HSE06 predicts that tetragonal TaRu2Sb (space group No. 123) (remark: doubtful: it includes the strain energy of another functional's geometry) has an E_form of -0.24 eV atom⁻¹.

r²SCAN gives tetragonal MgLa2Y (space group No. 123) an E_form of 0.00 eV atom⁻¹.